First-principles data

PBEsol on HSE06 geometries predicts that Mg on Al's site next to N on O's site in alpha-Al2O3 [R-3c] (charge +3, spin 1/2, about C1 symmetry, nucleus: Al with 5 O at 1.73 to 1.92 Å, 2.34 Å from the atom with the most spin) has a quadrupole coupling eQVzz/h of ²⁷Al of -5.18 MHz and a net spin on the atom (in its Voronoi cell) of 0.013 electrons.
DD-PBE0 on HSE06 geometries predicts that a V_N-Zr_Al pair in wurtzite AlN [#186] (charge -1, spin 1/2, about Cs symmetry, nucleus: Al with 4 N at 1.87 to 1.90 Å, 5.3 Å from the atom with the most spin, mean of 2 alike) (remark: the sign means little, as η is near 1) has a quadrupole coupling eQVzz/h of ²⁷Al of 2.13 MHz.